Computed values

TaVO4 (Cmmm); PBE; DOS near E$_{F}$ (about ±0.2 eV): 0.515 states/eV per atom; spin polarization near the Fermi level: 94.61 %; largest local spin magnetic moment μ$_{spin}$: 1.755 μ_B